Crystal & Symmetry & measured & Theory & Unit-cell parameter a [Å] & Lattice constant c [Å] \\
\hline
ScAg2 & I4/mmm & a = 3.519, c = 8.992 Å (MoSi2 type) & PBEsol & 3.504 & 8.805 \\